MACE-MPA-0 (machine-learned potential) gives monoclinic TiSiN₂O [Cc, monoclinic] (-1.2% isotropic strain within the (010) plane) a ΔE vs. the undeformed cell of 1.897 meV/atom and a ⟨σ_∥⟩ (tension positive) of -1.683 GPa.
PET-OMAD-S (machine-learned potential) predicts that Sc2ZrAs2Se2 [Pmmm] (+2% biaxial strain in the (001) plane) has a ΔE vs. the undeformed cell of 11.56 meV/atom and a ⟨σ_∥⟩ (tension positive) of 4.079 GPa.
PBE gives orthorhombic Hf₂ZrNbO₈ [Pmm2, orthorhombic] (-2% isotropic strain within the (001) plane) a ΔE vs. the undeformed cell of 16.64 meV/atom and a ⟨σ_∥⟩ (tension positive) of -11.89 GPa.
PBE predicts that rhombohedral AsMn₂SbO₆ [R3m, rhombohedral] (-3% isotropic strain within the (0001) plane) (remark: doubtful) has a ΔE vs. the undeformed cell of 18.66 meV/atom.